First-principles data

Calculations on the magnesium scandium sulfide Mg3Sc4S8 (C2/m) with r2SCAN yield a mean Bader charge (Mg) of 1.71 e, a mean Bader charge (Sc) of 1.76 e and a mean Bader charge (S) of -1.52 e.
With r2SCAN+rVV10, we obtain for the silver indium telluride AgIn5Te8 (C2) a mean Bader charge (Ag) of 0.11 e, a mean Bader charge (In) of 0.80 e and a mean Bader charge (Te) of -0.51 e.
Calculations on LaSc4Ag5 intermetallic (P4/mmm) with r2SCAN yield a computed band gap of 0.00 eV.
Calculations on the rubidium cobalt uranium sulfide RbCoUS3 (Cmcm) with r2SCAN yield a nearest neighbours (Co–S) of 2.27 Å, a nearest neighbours (U–S) of 2.71 Å and a nearest neighbours (Rb–S) of 3.34 Å.
Calculations on InRuSbO6 (P4_2nm) with r2SCAN yield a hole mass (in the ab plane) of 7.5 m_e and a hole mass (along c) of 1.2 m_e.
Calculations on Sr2Cu(SeO3)3 (P-1) with r2SCAN yield a gap slope with pressure of 2.9 meV/GPa, a computed gap slope with log volume of -0.14 eV, a computed least direct gap slope with log volume of -0.16 eV, a log moment slope with log volume of 0.01 and a hydrostatic bulk modulus of 47.7 GPa.
With r2SCAN+rVV10, we obtain for TlCuSbSe3 (P2_1/m) a band centre from the Fermi level (filled shells, Sb 5s) of -8.69 eV, an electrons per atom (filled shells, Sb 5p) of 2.5, an electrons per atom (filled shells, Se 4p) of 4.5 and a band centre from the Fermi level (filled shells, Se 4p) of -2.86 eV.
Calculations on TaRh2 intermetallic (C2/m) with r2SCAN yield a nearest neighbours (Ta–Rh) of 2.67 Å.